When Ba₂Al₃GaTe₈ (space group P4̄2m, tetragonal) is calculated with PET-OMAD-S (machine-learned potential), the heat of formation is -0.83 eV atom⁻¹.
We ran HSE06 hybrid DFT on YAg2Al (space group P63/mmc) and found that its computed E_gap is 0.00 eV.
We ran DFT (PBEsol) on Ba₂ScBiO₆ (space group R3̄, rhombohedral) (+2% equibiaxial strain in (0001)) and found that its lowest optical phonon frequency at Γ (imaginary shown as negative) is 58.16 1/cm.
When Cs₂SnSe₃ (space group Cmcm, orthorhombic) is calculated with DD-r2SCANH, the computed smallest valence-to-conduction band gap at the same k-point is 2.202 eV.
We ran DFT (PBEsol) on Li2YO6I (space group R-3) (at 16 GPa) and found that its lowest optical phonon frequency at Γ (imaginary shown as negative) is 166.9 1/cm, its orientationally averaged electronic relative permittivity εr,∞ is 3.749, its orientationally averaged refractive index in the long-wavelength limit is 1.936 and its birefringence Δn (ne − no) is 0.025.
When V4Se5S3 (space group Cm) is calculated with rVV10, the density of states N(E) averaged over approximately EF ± 0.4 eV is 0.641 states/eV per atom, the spin polarization ratio near the Fermi energy is 17.71 %, the GH is 18.74 GPa, the isotropic Young's modulus in the Voigt–Reuss–Hill (VRH) scheme is 48.04 GPa, the maximum zone-centre vibrational frequency of the computational cell is 365.4 1/cm and the maximum spin magnetic moment on a single atom is 0.828 μ_B.
When Hf2Ge (space group I4/mcm) (+1.5% uniaxial strain along [100]) is calculated with rev-vdW-DF2 (remark: doubtful), the density of states N(E) averaged over approximately EF ± 0.2 eV is 0.380 states/eV per atom.
When HfZrSi (space group P4/nmm, tetragonal) is calculated with N12, the density of states N(E) averaged over approximately EF ± 0.2 eV is 0.604 states/eV per atom, the GH is 73.95 GPa, the isotropic Young's modulus in the Voigt–Reuss–Hill (VRH) scheme is 189.4 GPa, the elastic stiffness constant C11 is 189.7 GPa, the elastic stiffness constant C12 is 130.8 GPa and the elastic stiffness constant C13 is 85.03 GPa.
We ran rVV10 on Hf₂ZrSeTe₅ (space group P3m1, trigonal) and found that its density of states N(E) averaged over approximately EF ± 0.2 eV is 0.257 states/eV per atom, its GH is 19.63 GPa, its isotropic Young's modulus in the Voigt–Reuss–Hill (VRH) scheme is 48.35 GPa, its elastic stiffness constant C11 is 76.64 GPa, its elastic stiffness constant C12 is 16.66 GPa and its elastic stiffness constant C13 is 13.67 GPa.
We ran rVV10 on Sn₆AsP₅ (space group Cm, monoclinic) and found that its heat of formation is 0.01 eV atom⁻¹.
We ran MACE-MPA-0 (machine-learned potential) on BaMgAuAg (space group R3m, rhombohedral) (remark: without LO-TO splitting) and found that its highest optical phonon frequency at Γ is 220 1/cm.
We ran PET-OMAD-S (machine-learned potential) on In₂AlP₂As (space group P3̄m1, trigonal) and found that its elastic stiffness constant C44 is 48.23 GPa, its ν_VRH is 0.297, its longitudinal wave speed cL in a polycrystal is 4.826 km s⁻¹, its aggregate shear-wave velocity VS is 2.591 km s⁻¹ and its ΘD (elastic) is 320.0 K.
We ran PET-MAD-S 1.6 (machine-learned potential) on SrMg₂Al₂ (space group I4/mmm, tetragonal) and found that its heat of formation is -0.03 eV atom⁻¹.
We ran r2SCAN meta-GGA on V₆Mo₃ZnSn₂ (space group Immm, orthorhombic) (remark: doubtful) and found that its magnetization M is 0.68 μ_B/atom.
When Ca₄N₂ClI (space group R3̄m, rhombohedral) is calculated with DFT-LDA, the computed smallest valence-to-conduction band gap at the same k-point is 2.195 eV.
When InAl₂NP₂ (space group Imm2, orthorhombic) (at a pressure of 2 GPa) is calculated with HLE17, the computed smallest valence-to-conduction band gap at the same k-point is 1.507 eV.